Computed values

| crystal | symmetry | method | result |
|---|---|---|---|
| BiAgNb6 | P4/nmm | DFT (r2SCAN) | E_f 0.03 eV per atom |
| Ni2La5Si3 | P6_3/m | DFT (r2SCAN) | B0 61 GPa |
| SnBa3Te5 | I4/mcm | G0W0 with spin-orbit coupling | calculated band gap 0.89 eV |
| LiRbO | P4/nmm | G₀W₀@r²SCAN (with r²SCAN's spin-orbit coupling added) | calculated minimum direct band gap (G0W0+SOC) 4.12 eV; smallest vertical gap minus band gap by single-shot GW including spin-orbit effects 0.00 eV |